Calculated properties

Crystal  System  Method  Remark  Result
bare W(110)  tetrakis(dimethylamido)hafnium adsorbed on a full inhibitor layer of hexamethyldisilazane (bound by SiMe3(NHSiMe3) → Si2C6H18N* + ½ H2; 2.0 per nm²), 1.48 nm² cell  r2SCAN+rVV10  -  shortest distance from the molecule's H to an inhibitor's H 2.12 Å; height of the precursor's Hf above the undisturbed layer's top heavy atom 3.0 Å; net Bader charge of the adsorbed molecule 0.01 e
clean Ru(0001) surface  tetrakis(dimethylamido)hafnium adsorbed on a full inhibitor layer of benzaldehyde (bound by benzaldehyde → C7H5O* + ½ H2; 2.5 per nm²), 1.57 nm² supercell  r2SCAN+rVV10  -  shortest distance from the molecule's H to an inhibitor's H 2.18 Å; height of the precursor's Hf above the undisturbed layer's top heavy atom 0.8 Å; net Bader charge of the adsorbed molecule 0.03 e
bare TiN(100)  (1-ethyl-1,4-cyclohexadiene)(ethylbenzene)ruthenium adsorbed on a full inhibitor layer of aniline (bound by aniline → C6H6N* + ½ H2; 4.5 per nm²), less one molecule per cell,, 1.78 nm² cell  r2SCAN+rVV10  its electronic state is in doubt  shortest distance from the molecule's H to an inhibitor's H 2.28 Å; height of the precursor's Ru above the undisturbed layer's top heavy atom 2.3 Å; net Bader charge of the adsorbed molecule 0.01 e